Relaxed structures from a DFT study of a neutral Ge atom on In's site in clean InN(0001)-2×2 with In adatoms

They can include metastable forms and reference structures, such as a clean host or a free molecule. Learned potentials proposed many of the starting structures, and made any amorphous part.

A slab (B3F9GeH9In62N60), relaxed in r2SCAN+rVV10 with the first 45 atoms held:
144
Lattice="12.2549 0 0 -6.1275 10.6131 0 0 0 30" pbc="T T F"
F 0.753 0.077 6
F 2.754 1.078 6
F 8.748 2.382 6
F 6.88 3.615 6
F 8.882 4.616 6
F 2.62 5.92 6
F 0.753 7.153 6
F 2.754 8.154 6
F -3.507 9.457 6
B 2.042 0 6.457
B 8.17 3.538 6.457
B 2.042 7.075 6.457
H 8.17 0 6.987
H -1.021 1.769 6.987
H 5.106 1.769 6.987
H 2.042 3.538 6.987
H -1.021 5.307 6.987
H 5.106 5.307 6.987
H -4.085 7.075 6.987
H -1.021 8.844 6.987
H 5.106 8.844 6.987
N 2.042 0 7.997
N 8.17 0 7.997
N -1.021 1.769 7.997
N 5.106 1.769 7.997
N 2.042 3.538 7.997
N 8.17 3.538 7.997
N -1.021 5.307 7.997
N 5.106 5.307 7.997
N -4.085 7.075 7.997
N 2.042 7.075 7.997
N -1.021 8.844 7.997
N 5.106 8.844 7.997
In 4.085 0 8.685
In 10.213 0 8.685
In 1.021 1.769 8.685
In 7.149 1.769 8.685
In -2.042 3.538 8.685
In 4.085 3.538 8.685
In 1.021 5.307 8.685
In 7.149 5.307 8.685
In -2.043 7.075 8.685
In 4.085 7.075 8.685
In -5.106 8.844 8.685
In 1.021 8.844 8.685
N 4.093 -0.001 10.848
N 10.211 0.002 10.835
N 1.016 1.777 10.842
N 7.146 1.761 10.848
N -2.035 3.536 10.846
N 4.084 3.539 10.837
N 1.019 5.298 10.846
N 7.144 5.315 10.842
N -2.044 7.077 10.835
N 4.093 7.074 10.846
N 7.147 8.836 10.846
N 1.017 8.852 10.842
In 2.04 0.003 11.53
In 8.168 3.541 11.53
In -1.021 5.306 11.546
In 2.041 7.078 11.53
In 5.107 8.844 11.547
In -1.018 1.77 11.556
In 5.107 1.768 11.552
In 2.039 3.534 11.556
In 5.111 5.308 11.556
In 8.168 7.072 11.556
In -1.017 8.844 11.556
In 2.04 10.609 11.556
N 2.036 0.008 13.698
N -1.014 1.768 13.714
N 5.105 1.771 13.712
N 2.038 3.531 13.715
N 8.167 3.547 13.698
N -1.022 5.309 13.7
N 5.115 5.307 13.715
N 2.038 7.083 13.698
N 8.168 7.069 13.714
N -1.012 8.842 13.715
N 5.105 8.847 13.7
N 2.041 10.604 13.715
In 1.021 1.767 14.436
In 7.156 1.772 14.386
In -2.043 3.54 14.389
In 4.082 3.543 14.395
In 1.02 5.311 14.39
In 7.151 5.306 14.436
In -2.042 7.073 14.398
In 4.082 7.079 14.39
In -5.108 8.847 14.389
In 1.024 8.84 14.437
In -2.049 10.609 14.386
In 4.087 10.612 14.399
N -2.042 3.541 16.545
N 1.018 5.307 16.546
N 4.086 7.079 16.545
N 7.145 8.846 16.545
N 1.017 1.768 16.627
N 7.156 1.77 16.551
N 4.081 3.545 16.557
N 7.151 5.31 16.626
N -2.04 7.073 16.551
N 1.023 8.839 16.627
N -2.048 10.606 16.55
N 4.086 10.611 16.552
In 5.106 1.768 17.2
In 8.191 0.022 17.257
In 11.192 1.771 17.265
In 8.193 3.517 17.259
In 2.048 3.568 17.257
In -1.021 5.306 17.271
In 5.076 5.317 17.258
In 2.064 7.039 17.266
In -4.065 7.112 17.261
In -1.052 8.837 17.259
In 5.106 8.844 17.271
In -4.078 10.582 17.26
N 5.106 1.768 19.329
N 11.184 1.77 19.449
N -1.02 5.306 19.372
N -4.06 7.12 19.443
N 5.105 8.845 19.372
N 8.189 0.025 19.451
N 8.192 3.513 19.454
N 2.053 3.568 19.451
N 5.075 5.315 19.454
N 2.068 7.033 19.451
N -1.055 8.838 19.453
N -4.075 10.581 19.454
In 1.002 1.767 19.824
In 7.159 5.323 19.821
In 1.028 8.827 19.823
In 7.16 1.769 20.185
In 4.079 3.548 20.181
In -2.05 10.602 20.186
In -2.031 3.547 20.301
In 1.01 5.31 20.3
In -2.044 7.061 20.302
In 4.087 7.09 20.302
In 7.136 8.835 20.305
In 4.093 10.605 20.298
Ge 5.106 1.771 21.835
In -1.016 5.314 22.274
In 5.107 8.856 22.275

A slab (B3F9GeH9In62N60), relaxed in r2SCAN+rVV10 with the first 45 atoms held:
144
Lattice="12.2549 0 0 -6.1275 10.6131 0 0 0 30" pbc="T T F"
F 0.753 0.077 6
F 2.754 1.078 6
F 8.748 2.382 6
F 6.88 3.615 6
F 8.882 4.616 6
F 2.62 5.92 6
F 0.753 7.153 6
F 2.754 8.154 6
F -3.507 9.457 6
B 2.042 0 6.457
B 8.17 3.538 6.457
B 2.042 7.075 6.457
H 8.17 0 6.987
H -1.021 1.769 6.987
H 5.106 1.769 6.987
H 2.042 3.538 6.987
H -1.021 5.307 6.987
H 5.106 5.307 6.987
H -4.085 7.075 6.987
H -1.021 8.844 6.987
H 5.106 8.844 6.987
N 2.042 0 7.997
N 8.17 0 7.997
N -1.021 1.769 7.997
N 5.106 1.769 7.997
N 2.042 3.538 7.997
N 8.17 3.538 7.997
N -1.021 5.307 7.997
N 5.106 5.307 7.997
N -4.085 7.075 7.997
N 2.042 7.075 7.997
N -1.021 8.844 7.997
N 5.106 8.844 7.997
In 4.085 0 8.685
In 10.213 0 8.685
In 1.021 1.769 8.685
In 7.149 1.769 8.685
In -2.042 3.538 8.685
In 4.085 3.538 8.685
In 1.021 5.307 8.685
In 7.149 5.307 8.685
In -2.043 7.075 8.685
In 4.085 7.075 8.685
In -5.106 8.844 8.685
In 1.021 8.844 8.685
N 10.211 0.002 10.836
N 1.014 1.774 10.841
N 7.15 1.76 10.846
N -2.033 3.536 10.848
N 4.084 3.539 10.837
N 1.017 5.302 10.846
N 7.147 5.315 10.841
N -2.043 7.077 10.836
N 4.091 7.077 10.846
N 7.146 8.835 10.848
N 1.016 8.853 10.843
N -2.036 10.608 10.847
In 2.039 0.002 11.532
In 5.109 1.764 11.541
In 2.035 3.535 11.548
In 8.169 3.541 11.532
In 5.112 5.312 11.548
In 2.04 7.08 11.532
In -1.019 1.768 11.559
In -1.022 5.307 11.551
In 8.169 7.072 11.559
In -1.016 8.843 11.559
In 5.106 8.845 11.551
In 2.042 10.608 11.559
N 2.036 0.008 13.701
N -1.014 1.765 13.718
N 5.11 1.763 13.695
N 2.031 3.532 13.705
N 8.167 3.548 13.701
N -1.022 5.311 13.707
N 5.117 5.314 13.705
N 2.037 7.086 13.7
N 8.17 7.067 13.718
N -1.012 8.84 13.718
N 5.103 8.848 13.707
N 2.042 10.604 13.718
In 10.213 0 14.411
In 1.022 1.768 14.437
In 7.153 1.771 14.385
In -2.042 3.539 14.391
In 4.085 3.539 14.351
In 1.022 5.312 14.39
In 7.149 5.306 14.436
In -2.042 7.075 14.41
In 4.08 7.078 14.391
In 1.022 8.843 14.445
In 7.147 8.844 14.391
In -2.046 10.61 14.385
N 4.083 0.001 16.545
N 7.148 1.771 16.546
N -2.036 3.538 16.547
N 4.086 3.535 16.494
N 1.028 5.306 16.55
N 4.083 7.069 16.549
N 7.144 8.839 16.547
N 10.211 0 16.569
N 1.026 1.776 16.632
N 7.138 5.306 16.631
N -2.042 7.076 16.568
N 1.019 8.847 16.637
In 5.099 1.78 17.204
In 2.082 3.571 17.23
In 5.056 5.289 17.233
In 8.183 0.035 17.275
In 11.204 1.772 17.274
In 8.195 3.512 17.253
In -1.013 5.304 17.269
In 2.059 7.048 17.273
In -4.073 7.102 17.271
In 5.104 8.837 17.271
In -1.059 8.851 17.276
In -4.074 10.578 17.253
N 4.988 1.979 19.32
N 8.204 3.522 19.434
N 2.267 3.566 19.443
N 4.968 5.128 19.448
N -0.965 5.296 19.37
N 5.087 8.793 19.37
N -4.087 10.573 19.433
N 8.148 0.077 19.471
N -1.018 1.772 19.465
N 2.058 7.049 19.454
N 8.166 7.074 19.459
N -1.077 8.898 19.473
In 1.069 1.798 19.809
In 7.096 5.281 19.81
In 1.017 8.85 19.83
Ge 4.105 3.5 20.084
In 4.037 0.055 20.275
In 7.124 1.841 20.274
In -2.023 3.546 20.285
In 1.076 5.292 20.313
In 4.07 7.024 20.316
In -2.032 7.064 20.283
In 7.132 8.83 20.29
In 4.084 10.596 20.285
In 5.004 1.948 22.139
In -0.99 5.3 22.249
In 5.105 8.823 22.25

A slab (B3F9GeH9In62N60), relaxed in r2SCAN+rVV10 with the first 45 atoms held:
144
Lattice="12.2549 0 0 -6.1275 10.6131 0 0 0 30" pbc="T T F"
F 0.753 0.077 6
F 2.754 1.078 6
F 8.748 2.382 6
F 6.88 3.615 6
F 8.882 4.616 6
F 2.62 5.92 6
F 0.753 7.153 6
F 2.754 8.154 6
F -3.507 9.457 6
B 2.042 0 6.457
B 8.17 3.538 6.457
B 2.042 7.075 6.457
H 8.17 0 6.987
H -1.021 1.769 6.987
H 5.106 1.769 6.987
H 2.042 3.538 6.987
H -1.021 5.307 6.987
H 5.106 5.307 6.987
H -4.085 7.075 6.987
H -1.021 8.844 6.987
H 5.106 8.844 6.987
N 2.042 0 7.997
N 8.17 0 7.997
N -1.021 1.769 7.997
N 5.106 1.769 7.997
N 2.042 3.538 7.997
N 8.17 3.538 7.997
N -1.021 5.307 7.997
N 5.106 5.307 7.997
N -4.085 7.075 7.997
N 2.042 7.075 7.997
N -1.021 8.844 7.997
N 5.106 8.844 7.997
In 4.085 0 8.685
In 10.213 0 8.685
In 1.021 1.769 8.685
In 7.149 1.769 8.685
In -2.042 3.538 8.685
In 4.085 3.538 8.685
In 1.021 5.307 8.685
In 7.149 5.307 8.685
In -2.043 7.075 8.685
In 4.085 7.075 8.685
In -5.106 8.844 8.685
In 1.021 8.844 8.685
N 1.016 1.777 10.845
N 7.148 1.761 10.848
N -2.037 3.539 10.845
N 4.088 3.54 10.835
N 1.017 5.302 10.845
N 7.144 5.314 10.843
N -2.044 7.078 10.837
N 4.092 7.073 10.848
N 7.145 8.833 10.845
N 1.016 8.852 10.843
N -2.031 10.611 10.845
N 4.082 10.612 10.835
In 5.108 1.768 11.55
In 11.231 1.769 11.547
In 2.043 3.54 11.547
In 8.167 3.542 11.533
In -1.021 5.307 11.55
In 2.041 7.08 11.534
In 5.106 8.842 11.55
In -4.084 10.611 11.521
In 5.112 5.308 11.56
In 8.167 7.07 11.56
In -1.016 8.844 11.559
In 2.038 10.609 11.56
N 5.107 1.771 13.706
N 11.229 1.768 13.704
N 2.046 3.541 13.705
N 8.165 3.547 13.702
N -1.023 5.31 13.706
N 5.116 5.306 13.719
N 2.037 7.085 13.702
N 8.166 7.067 13.719
N -1.012 8.843 13.719
N 5.104 8.844 13.706
N -4.083 10.61 13.687
N 2.039 10.604 13.719
In 4.085 0.001 14.391
In 1.023 1.766 14.373
In 7.152 1.772 14.396
In 4.089 3.537 14.399
In 10.208 3.542 14.39
In 1.02 5.312 14.391
In 7.15 5.304 14.446
In -2.043 7.077 14.405
In 4.081 7.074 14.396
In -5.107 8.845 14.391
In 1.023 8.842 14.446
In 4.084 10.61 14.399
N 1.021 1.768 16.545
N 4.08 0.005 16.553
N 10.218 0.001 16.56
N 7.152 1.77 16.552
N -2.038 3.537 16.553
N 4.081 3.533 16.56
N 1.018 5.302 16.554
N 7.149 5.305 16.637
N -2.044 7.078 16.558
N 4.082 7.073 16.552
N 1.021 8.843 16.637
N -5.109 8.851 16.554
In 11.222 1.77 17.21
In 2.047 3.548 17.209
In -4.079 10.603 17.212
In 8.19 0.031 17.271
In 5.113 1.768 17.275
In 8.192 3.507 17.275
In -1.024 5.312 17.275
In 5.069 5.304 17.274
In 2.058 7.041 17.275
In -4.071 7.11 17.271
In -1.059 8.85 17.274
In 5.103 8.838 17.275
N 1.933 0.188 19.437
N -0.804 1.768 19.436
N 5.116 1.768 19.374
N 1.934 3.349 19.433
N -1.026 5.314 19.374
N 5.102 8.837 19.374
N 8.23 0.035 19.456
N 8.232 3.502 19.462
N 5.045 5.271 19.461
N 2.042 7.004 19.462
N -4.086 7.146 19.456
N -1.084 8.881 19.461
Ge 1.021 1.769 19.572
In 7.148 5.305 19.821
In 1.02 8.843 19.82
In 4.049 0.046 20.322
In 10.267 0.008 20.321
In 7.158 1.766 20.263
In -1.984 3.529 20.322
In 4.047 3.492 20.323
In 1 5.25 20.325
In -2.05 7.082 20.26
In 4.081 7.068 20.261
In -5.127 8.896 20.324
In 5.158 1.774 22.277
In -1.045 5.355 22.277
In 5.083 8.808 22.279

A slab (B3F9GeH9In62N60), relaxed in r2SCAN+rVV10 with the first 45 atoms held:
144
Lattice="12.2549 0 0 -6.1275 10.6131 0 0 0 30" pbc="T T F"
F 0.753 0.077 6
F 2.754 1.078 6
F 8.748 2.382 6
F 6.88 3.615 6
F 8.882 4.616 6
F 2.62 5.92 6
F 0.753 7.153 6
F 2.754 8.154 6
F -3.507 9.457 6
B 2.042 0 6.457
B 8.17 3.538 6.457
B 2.042 7.075 6.457
H 8.17 0 6.987
H -1.021 1.769 6.987
H 5.106 1.769 6.987
H 2.042 3.538 6.987
H -1.021 5.307 6.987
H 5.106 5.307 6.987
H -4.085 7.075 6.987
H -1.021 8.844 6.987
H 5.106 8.844 6.987
N 2.042 0 7.997
N 8.17 0 7.997
N -1.021 1.769 7.997
N 5.106 1.769 7.997
N 2.042 3.538 7.997
N 8.17 3.538 7.997
N -1.021 5.307 7.997
N 5.106 5.307 7.997
N -4.085 7.075 7.997
N 2.042 7.075 7.997
N -1.021 8.844 7.997
N 5.106 8.844 7.997
In 4.085 0 8.685
In 10.213 0 8.685
In 1.021 1.769 8.685
In 7.149 1.769 8.685
In -2.042 3.538 8.685
In 4.085 3.538 8.685
In 1.021 5.307 8.685
In 7.149 5.307 8.685
In -2.043 7.075 8.685
In 4.085 7.075 8.685
In -5.106 8.844 8.685
In 1.021 8.844 8.685
N 10.207 0 10.837
N 1.02 1.776 10.846
N 7.15 1.76 10.842
N -2.038 3.537 10.848
N 4.082 3.542 10.831
N 1.02 5.294 10.848
N 7.142 5.311 10.846
N -2.04 7.08 10.837
N 4.096 7.071 10.848
N 7.147 8.84 10.848
N 1.015 8.855 10.846
N -2.036 10.608 10.842
In 2.046 0.003 11.537
In -1.018 1.769 11.549
In 5.107 1.768 11.52
In 8.165 3.536 11.537
In -1.021 5.306 11.548
In 2.041 7.078 11.523
In 8.168 7.072 11.549
In 5.107 8.844 11.548
In 8.165 0 11.563
In 2.045 3.534 11.563
In 5.108 5.302 11.563
In -1.019 8.849 11.563
N 2.058 0.011 13.712
N 8.155 0.009 13.729
N -1.015 1.768 13.705
N 5.106 1.771 13.661
N 2.06 3.528 13.729
N 8.154 3.53 13.712
N -1.022 5.309 13.705
N 5.107 5.287 13.729
N 2.039 7.082 13.688
N 8.168 7.07 13.705
N 5.105 8.846 13.705
N -1.021 8.862 13.729
In 4.101 0.033 14.4
In 10.209 0.003 14.393
In 1.017 1.766 14.424
In 7.113 1.772 14.4
In 4.104 3.505 14.409
In 10.206 3.536 14.385
In 1.027 5.308 14.385
In 7.154 5.309 14.424
In -2.043 7.08 14.393
In 4.081 7.072 14.385
In -5.101 8.849 14.385
In 1.026 8.836 14.425
N 10.173 0.008 16.544
N 10.172 3.529 16.538
N 1.048 5.277 16.538
N 4.096 7.037 16.538
N -2.03 7.113 16.544
N -5.079 8.875 16.538
N 4.201 0.203 16.595
N 1.011 1.767 16.602
N 6.915 1.769 16.596
N 4.201 3.336 16.601
N 7.154 5.314 16.602
N 1.026 8.833 16.602
In 2.089 0.007 17.25
In 8.139 0.034 17.247
In 2.086 3.529 17.245
In -1.021 5.306 17.248
In 5.091 5.265 17.248
In 5.107 8.844 17.248
In -1.037 8.889 17.249
Ge 5.106 1.769 17.258
In 11.188 1.77 17.263
In 8.141 3.502 17.25
In 2.066 7.035 17.265
In -4.063 7.115 17.261
N 5.107 1.768 19.092
N -1.02 5.306 19.342
N 5.107 8.843 19.342
N 8.188 0.025 19.412
N 11.192 1.769 19.439
N 8.189 3.509 19.417
N 2.055 3.566 19.411
N 5.074 5.308 19.415
N 2.065 7.037 19.44
N -4.064 7.111 19.435
N -1.054 8.843 19.416
N -4.069 10.582 19.416
In 1.013 1.767 19.823
In 7.153 5.312 19.823
In 1.025 8.834 19.824
In 4.09 0.008 20.189
In 7.142 1.766 20.188
In 4.087 3.527 20.179
In -2.041 3.547 20.27
In 1.014 5.299 20.272
In -2.036 7.069 20.267
In 4.094 7.08 20.27
In 7.141 8.846 20.271
In 4.084 10.602 20.268
In 5.107 1.777 22.087
In -1.019 5.313 22.231
In 5.109 8.851 22.231

A slab (B3F9GeH9In62N60), relaxed in r2SCAN+rVV10 with the first 45 atoms held:
144
Lattice="12.2549 0 0 -6.1275 10.6131 0 0 0 30" pbc="T T F"
F 0.753 0.077 6
F 2.754 1.078 6
F 8.748 2.382 6
F 6.88 3.615 6
F 8.882 4.616 6
F 2.62 5.92 6
F 0.753 7.153 6
F 2.754 8.154 6
F -3.507 9.457 6
B 2.042 0 6.457
B 8.17 3.538 6.457
B 2.042 7.075 6.457
H 8.17 0 6.987
H -1.021 1.769 6.987
H 5.106 1.769 6.987
H 2.042 3.538 6.987
H -1.021 5.307 6.987
H 5.106 5.307 6.987
H -4.085 7.075 6.987
H -1.021 8.844 6.987
H 5.106 8.844 6.987
N 2.042 0 7.997
N 8.17 0 7.997
N -1.021 1.769 7.997
N 5.106 1.769 7.997
N 2.042 3.538 7.997
N 8.17 3.538 7.997
N -1.021 5.307 7.997
N 5.106 5.307 7.997
N -4.085 7.075 7.997
N 2.042 7.075 7.997
N -1.021 8.844 7.997
N 5.106 8.844 7.997
In 4.085 0 8.685
In 10.213 0 8.685
In 1.021 1.769 8.685
In 7.149 1.769 8.685
In -2.042 3.538 8.685
In 4.085 3.538 8.685
In 1.021 5.307 8.685
In 7.149 5.307 8.685
In -2.043 7.075 8.685
In 4.085 7.075 8.685
In -5.106 8.844 8.685
In 1.021 8.844 8.685
N 10.211 0.004 10.836
N 1.014 1.773 10.838
N 7.143 1.759 10.848
N -2.033 3.537 10.85
N 4.088 3.54 10.832
N 1.016 5.303 10.842
N 7.14 5.316 10.844
N -2.044 7.074 10.837
N 7.148 8.837 10.847
N 1.019 8.85 10.844
N 4.093 0 10.85
N 4.092 7.072 10.851
In 2.039 0.004 11.532
In 2.04 3.535 11.524
In 8.166 3.541 11.527
In 2.039 7.076 11.537
In 5.107 8.845 11.546
In -1.016 1.769 11.558
In 5.105 1.772 11.554
In -1.018 5.306 11.554
In 5.108 5.305 11.563
In 8.167 7.072 11.558
In -1.016 8.844 11.553
In 2.04 10.61 11.558
N 2.033 0.019 13.704
N -1.002 1.77 13.722
N 5.095 1.784 13.716
N 2.04 3.531 13.668
N 8.162 3.548 13.692
N -1.006 5.306 13.716
N 5.104 5.293 13.728
N 2.032 7.069 13.711
N 8.167 7.069 13.719
N -1.011 8.842 13.709
N 5.107 8.849 13.7
N 2.04 10.607 13.719
In 10.216 0.003 14.401
In 1.037 1.792 14.42
In 7.146 1.775 14.389
In 4.052 3.539 14.398
In 10.204 3.538 14.38
In 1.039 5.282 14.39
In 7.146 5.304 14.438
In -2.039 7.074 14.398
In 4.084 7.081 14.384
In 1.024 8.838 14.438
In -5.105 8.852 14.393
In -2.044 10.609 14.38
N 7.109 1.78 16.544
N 10.202 3.537 16.529
N -2.015 7.047 16.55
N 4.088 7.085 16.532
N -5.092 8.882 16.548
N -2.041 10.605 16.529
N 10.236 0.032 16.554
N 1.133 1.963 16.637
N 3.853 3.542 16.586
N 1.14 5.109 16.581
N 7.11 5.302 16.623
N 1.037 8.808 16.623
Ge 2.05 3.554 17.201
In 2.076 0.015 17.263
In 8.185 0.036 17.26
In -1.026 1.807 17.261
In 5.058 1.775 17.251
In 8.177 3.511 17.265
In -0.992 5.268 17.251
In 5.025 5.303 17.262
In 2.078 7.002 17.265
In -4.064 7.109 17.26
In -1.049 8.839 17.263
In 5.111 8.853 17.269
N 2.062 3.576 19.085
N 5.1 1.769 19.336
N -1.02 5.302 19.337
N 8.183 0.048 19.443
N 11.216 1.78 19.429
N 8.185 3.515 19.442
N 5.056 5.309 19.427
N 2.067 7.033 19.43
N -4.052 7.112 19.443
N -1.05 8.848 19.441
N 5.109 8.849 19.36
N -4.068 10.604 19.43
In 1.042 1.808 19.795
In 7.137 5.317 19.811
In 1.035 8.84 19.811
In 4.025 3.536 20.186
In 1.046 5.254 20.192
In 10.22 0.007 20.276
In 7.119 1.787 20.257
In 10.21 3.533 20.28
In -2.013 7.06 20.255
In 4.089 7.085 20.3
In -5.105 8.856 20.278
In -2.046 10.61 20.282
In 5.031 1.819 22.205
In -0.948 5.267 22.208
In 5.12 8.87 22.241

A slab (B3F9GeH9In62N60), relaxed in r2SCAN+rVV10 with the first 45 atoms held:
144
Lattice="12.2549 0 0 -6.1275 10.6131 0 0 0 30" pbc="T T F"
F 0.753 0.077 6
F 2.754 1.078 6
F 8.748 2.382 6
F 6.88 3.615 6
F 8.882 4.616 6
F 2.62 5.92 6
F 0.753 7.153 6
F 2.754 8.154 6
F -3.507 9.457 6
B 2.042 0 6.457
B 8.17 3.538 6.457
B 2.042 7.075 6.457
H 8.17 0 6.987
H -1.021 1.769 6.987
H 5.106 1.769 6.987
H 2.042 3.538 6.987
H -1.021 5.307 6.987
H 5.106 5.307 6.987
H -4.085 7.075 6.987
H -1.021 8.844 6.987
H 5.106 8.844 6.987
N 2.042 0 7.997
N 8.17 0 7.997
N -1.021 1.769 7.997
N 5.106 1.769 7.997
N 2.042 3.538 7.997
N 8.17 3.538 7.997
N -1.021 5.307 7.997
N 5.106 5.307 7.997
N -4.085 7.075 7.997
N 2.042 7.075 7.997
N -1.021 8.844 7.997
N 5.106 8.844 7.997
In 4.085 0 8.685
In 10.213 0 8.685
In 1.021 1.769 8.685
In 7.149 1.769 8.685
In -2.042 3.538 8.685
In 4.085 3.538 8.685
In 1.021 5.307 8.685
In 7.149 5.307 8.685
In -2.043 7.075 8.685
In 4.085 7.075 8.685
In -5.106 8.844 8.685
In 1.021 8.844 8.685
N 10.211 0.002 10.836
N -2.033 3.536 10.841
N 4.084 3.539 10.817
N -2.044 7.077 10.836
N 7.146 8.835 10.841
N 1.015 8.853 10.837
N 4.1 0.017 10.856
N 1.03 1.792 10.852
N 7.126 1.764 10.856
N 1.032 5.283 10.855
N 7.124 5.31 10.852
N 4.1 7.055 10.856
In 2.039 0 11.52
In 8.171 3.54 11.52
In -1.015 5.304 11.543
In 2.039 7.081 11.519
In 5.105 8.838 11.543
In 8.163 0.001 11.551
In -1.011 1.771 11.551
In 5.091 1.796 11.564
In 2.072 3.534 11.57
In 5.094 5.279 11.57
In 8.163 7.067 11.551
In -1.019 8.851 11.551
N 2.034 0 13.678
N 8.142 0.025 13.705
N -0.973 1.775 13.705
N 8.175 3.546 13.678
N -0.982 5.301 13.694
N 8.142 7.037 13.705
N 2.033 7.093 13.676
N 5.092 8.809 13.694
N -1.028 8.882 13.705
N 4.989 1.973 13.762
N 2.276 3.532 13.771
N 4.996 5.102 13.77
In 4.063 0.039 14.389
In 10.213 0 14.386
In 1.065 1.767 14.434
In 7.127 1.808 14.389
In -2.033 3.538 14.387
Ge 4.086 3.537 14.389
In 1.066 5.309 14.385
In 7.129 5.268 14.433
In 4.062 7.039 14.385
In -2.042 7.075 14.386
In 7.145 8.837 14.386
In 1.017 8.853 14.431
N 4.087 3.534 16.281
N 4.08 0.005 16.524
N 10.213 -0.001 16.526
N 7.146 1.776 16.524
N -2.038 3.535 16.528
N 1.031 5.307 16.519
N -2.042 7.074 16.527
N 4.079 7.067 16.518
N 7.148 8.839 16.527
N 1.03 1.765 16.595
N 7.146 5.296 16.594
N 1.02 8.845 16.6
In 5.101 1.778 17.21
In 2.075 3.563 17.198
In -1.015 5.305 17.25
In 5.067 5.292 17.2
In 5.105 8.839 17.25
In 8.186 0.031 17.251
In 11.204 1.766 17.255
In 8.197 3.507 17.262
In -4.069 7.099 17.253
In 2.057 7.051 17.261
In -1.056 8.846 17.253
In -4.072 10.574 17.263
N 5.094 1.791 19.298
N -1.019 5.307 19.34
N 5.106 8.843 19.34
N 8.185 0.038 19.424
N 11.201 1.769 19.432
N 8.19 3.512 19.431
N 2.083 3.575 19.362
N 5.052 5.291 19.366
N 2.058 7.047 19.429
N -4.069 7.104 19.427
N -1.062 8.849 19.428
N -4.071 10.582 19.432
In 1.029 1.782 19.802
In 7.131 5.307 19.802
In 1.019 8.848 19.824
In 4.087 0.019 20.247
In 7.133 1.775 20.248
In 4.092 7.068 20.25
In -2.038 3.542 20.275
In 4.081 3.542 20.263
In 1.026 5.294 20.251
In -2.04 7.067 20.265
In 7.143 8.841 20.279
In 4.086 10.604 20.266
In 5.105 1.782 22.203
In -0.997 5.308 22.221
In 5.102 8.83 22.222

A slab (B3F9GeH9In62N60), relaxed in r2SCAN+rVV10 with the first 45 atoms held:
144
Lattice="12.2549 0 0 -6.1275 10.6131 0 0 0 30" pbc="T T F"
F 0.753 0.077 6
F 2.754 1.078 6
F 8.748 2.382 6
F 6.88 3.615 6
F 8.882 4.616 6
F 2.62 5.92 6
F 0.753 7.153 6
F 2.754 8.154 6
F -3.507 9.457 6
B 2.042 0 6.457
B 8.17 3.538 6.457
B 2.042 7.075 6.457
H 8.17 0 6.987
H -1.021 1.769 6.987
H 5.106 1.769 6.987
H 2.042 3.538 6.987
H -1.021 5.307 6.987
H 5.106 5.307 6.987
H -4.085 7.075 6.987
H -1.021 8.844 6.987
H 5.106 8.844 6.987
N 2.042 0 7.997
N 8.17 0 7.997
N -1.021 1.769 7.997
N 5.106 1.769 7.997
N 2.042 3.538 7.997
N 8.17 3.538 7.997
N -1.021 5.307 7.997
N 5.106 5.307 7.997
N -4.085 7.075 7.997
N 2.042 7.075 7.997
N -1.021 8.844 7.997
N 5.106 8.844 7.997
In 4.085 0 8.685
In 10.213 0 8.685
In 1.021 1.769 8.685
In 7.149 1.769 8.685
In -2.042 3.538 8.685
In 4.085 3.538 8.685
In 1.021 5.307 8.685
In 7.149 5.307 8.685
In -2.043 7.075 8.685
In 4.085 7.075 8.685
In -5.106 8.844 8.685
In 1.021 8.844 8.685
N 10.223 0.015 10.844
N 1.016 1.777 10.824
N 7.147 1.76 10.842
N 4.066 3.536 10.844
N 7.144 5.314 10.843
N -2.044 7.078 10.831
N 4.093 7.073 10.842
N 1.016 8.852 10.843
N 4.075 0.001 10.856
N -2.024 3.522 10.856
N 1.026 5.282 10.856
N -5.102 8.853 10.856
In 2.026 0.028 11.541
In 5.11 1.768 11.54
In 8.173 3.539 11.527
In -1.022 5.309 11.539
In 2.039 7.073 11.527
In 5.105 8.841 11.54
In -0.989 1.769 11.567
In 2.026 3.51 11.567
In 5.106 5.303 11.552
In 8.166 7.077 11.553
In -1.021 8.848 11.553
In 2.045 10.611 11.553
N 8.208 0.001 13.707
N 5.114 1.772 13.686
N 8.206 3.539 13.69
N -1.026 5.317 13.686
N 5.088 5.275 13.707
N 2.024 7.046 13.69
N -4.101 7.107 13.707
N 5.101 8.84 13.686
N -1.039 8.875 13.707
N 1.925 0.206 13.752
N -0.786 1.769 13.766
N 1.926 3.335 13.767
In 4.059 0.037 14.391
In 10.256 0.004 14.398
Ge 1.022 1.767 14.397
In 7.162 1.773 14.388
In -2.003 3.537 14.391
In 4.061 3.503 14.399
In 1.003 5.272 14.39
In 7.15 5.305 14.426
In -2.048 7.086 14.396
In 4.076 7.067 14.387
In 1.023 8.843 14.427
In -5.124 8.886 14.391
N 1.021 1.767 16.301
N 4.078 0.006 16.526
N 10.221 0.002 16.532
N 7.153 1.77 16.53
N -2.035 3.536 16.526
N 4.078 3.532 16.532
N 1.019 5.299 16.526
N -2.045 7.079 16.536
N 4.081 7.072 16.529
N -5.109 8.853 16.526
N 7.148 5.305 16.598
N 1.021 8.843 16.599
In 11.232 1.77 17.204
In 2.042 3.54 17.202
In -4.084 10.611 17.205
In 8.19 0.029 17.253
In 5.113 1.768 17.257
In 8.191 3.509 17.257
In -1.024 5.312 17.257
In 5.07 5.305 17.256
In 2.057 7.042 17.258
In -4.073 7.108 17.254
In -1.057 8.849 17.255
In 5.103 8.838 17.257
N 5.111 1.769 19.344
N -1.023 5.31 19.345
N 5.104 8.84 19.344
N 8.189 0.033 19.428
N 11.222 1.769 19.373
N 2.047 3.547 19.37
N 8.189 3.503 19.433
N 5.067 5.307 19.432
N 2.062 7.04 19.433
N -4.067 7.109 19.428
N -1.06 8.845 19.432
N -4.08 10.602 19.373
In 7.148 5.306 19.819
In 1.021 8.843 19.818
In 1.021 1.767 19.882
In 4.071 0.007 20.249
In -2.03 3.529 20.25
In 4.069 3.532 20.248
In 10.222 0.008 20.251
In 7.14 1.766 20.272
In 1.023 5.29 20.254
In -2.041 7.067 20.268
In 4.09 7.085 20.271
In -5.105 8.857 20.254
In 5.077 1.777 22.216
In -1.006 5.288 22.217
In 5.126 8.878 22.219
